DFT (r2SCAN) gives Sc8MnRh7 (space group Pm-3m) a density of 6.99 g cm⁻³, an energy above the convex hull of competing phases of 27 meV atom⁻¹, a cohesive energy (E$_{coh}$) of 5.52 eV per atom and a density of states at the Fermi energy of 0.36 per eV per atom.

DFT (r2SCAN) gives Fe3InO6 (space group Pc) a density of 5.89 g cm⁻³, an energy above the convex hull of competing phases of 41 meV atom⁻¹ and a cohesive energy (E$_{coh}$) of 5.03 eV per atom.

r²SCAN+rVV10 predicts that AuNbSe$_4$ (space group #14) has a density of 7.47 g cm⁻³, an energy above the convex hull of competing phases of 21 meV atom⁻¹, a cohesive energy (E$_{coh}$) of 4.11 eV per atom and a density of states at the Fermi energy of 0.25 per eV per atom.

When InS (orthorhombic, Pnnm) is measured, the density is 5.2 g/cm³ (298 K). r²SCAN+rVV10 predicts that InS (space group #92) has a density of 5.44 g cm⁻³, an energy above the convex hull of competing phases of 19 meV atom⁻¹ and a cohesive energy (E$_{coh}$) of 3.55 eV per atom.

r²SCAN+rVV10 gives MnAuNbS4 (space group P3m1) a density of 6.08 g cm⁻³, an energy above the convex hull of competing phases of 3 meV atom⁻¹, a cohesive energy (E$_{coh}$) of 4.65 eV per atom and a density of states at the Fermi energy of 0.06 per eV per atom.

r²SCAN+rVV10 gives Hg$_4$Po$_3$Te (space group #152) a density of 9.97 g cm⁻³, an energy above the convex hull of competing phases of 4 meV atom⁻¹ and a cohesive energy (E$_{coh}$) of 1.67 eV per atom.

DFT (r2SCAN) predicts that FePd$_2$ (space group #139) has a density of 10.36 g cm⁻³, an energy above the convex hull of competing phases of 6 meV atom⁻¹, a cohesive energy (E$_{coh}$) of 4.44 eV per atom and a density of states at the Fermi energy of 0.50 per eV per atom.

DFT (r2SCAN) predicts that NiB$_2$ (space group #191) has a density of 5.66 g cm⁻³ and a cohesive energy (E$_{coh}$) of 5.53 eV per atom.

DFT (r2SCAN) predicts that Zr3CoZn (space group Cmmm) has a density of 7.08 g cm⁻³, an energy above the convex hull of competing phases of 50 meV atom⁻¹, a cohesive energy (E$_{coh}$) of 4.86 eV per atom and a density of states at the Fermi energy of 0.96 per eV per atom.

DFT (r2SCAN) predicts that La$_2$Sc$_3$Ni$_5$ (space group #25) has a density of 6.39 g cm⁻³, an energy above the convex hull of competing phases of 44 meV atom⁻¹, a cohesive energy (E$_{coh}$) of 4.67 eV per atom and a density of states at the Fermi energy of 0.67 per eV per atom.

DFT (r2SCAN) gives Ta$_3$Ni$_2$Ga (space group #12) a density of 13.89 g cm⁻³, an energy above the convex hull of competing phases of 12 meV atom⁻¹, a cohesive energy (E$_{coh}$) of 6.32 eV per atom and a density of states at the Fermi energy of 0.80 per eV per atom.

DFT (r2SCAN) predicts that FeCo$_2$Cu (space group #129) has a density of 8.71 g cm⁻³, an energy above the convex hull of competing phases of 80 meV atom⁻¹, a cohesive energy (E$_{coh}$) of 4.53 eV per atom and a density of states at the Fermi energy of 0.55 per eV per atom.